Q: What does r²SCAN with half a core hole give for an O atom (of a hydroxyl; neighbours Ga at 1.94 Å (which has 5 O), In at 2.29 Å (6 O), In at 2.62 Å (6 O); H at 0.972 Å; 0.97 Å from the defect) at interstitial H (charge +1; as a hydroxyl; nearest metals Ga at 2.5 Å, In at 2.7 Å, Ga at 2.9 Å, In at 3.1 Å and Zn at 3.1 Å) in amorphous InGaZnO4 (cooled at 3 K/ps) (1 eV broadening, energy scale calibrated to ZnO's measured peak) (remark: such values missed their lab check; a learned potential made the glass)?
A: The onset of the O K-edge absorption (where the cross-section reaches 0.25 Mb) is 533.90 eV, the centroid of the O K-edge absorption (over 528 to 548 eV) is 539.74 eV, the peak energy of the O K-edge absorption (1st of 2 peaks) is 535.7 eV and the peak energy of the O K-edge absorption (2nd of 2 peaks) is 539.4 eV.